First-principles data

crystal & case & method & remark & length of the new Si-F bond in the product [Å] & length of the new Si-N bond in the product [Å] \\
\hline
Si(111):F with one F per top Si & etch step (*Si)3SiF + FNO(g) → (*Si)2SiF2 + *Si(NO) (FNO breaking the Si-Si back bond), cell area 1.15 nm² & r²SCAN+rVV10 & other bonds change too & 1.57 & 1.97 \\